Formula; Symmetry; System; Theory; Result
tetragonal FrNa2AsS4; I-42m; +2.25% biaxial strain in the (100) plane, other dimensions held; DFT-r2SCAN; "ΔE vs. the undeformed cell 4.404 meV per atom; half-trace of the in-plane stress tensor (compression negative) 1.012 GPa"
Li2CdZnP2; R3m; -; M06-SX; calculated energy gap 1.82 eV